DFT results

| Compound | Space group | Method | c<sub>44</sub> [GPa] | Poisson's ratio (Voigt–Reuss–Hill average) | Longitudinal sound velocity v<sub>l</sub> (polycrystalline) [km s⁻¹] | Isotropic aggregate V<sub>S</sub> [km s⁻¹] | Debye temperature derived from elastic moduli [K] |
|---|---|---|---|---|---|---|---|
| FeCoNi<sub>5</sub> | R3m | PET-OMat-S (machine-learned potential) | 80.13 | 0.277 | 5.772 | 3.208 | 479.8 |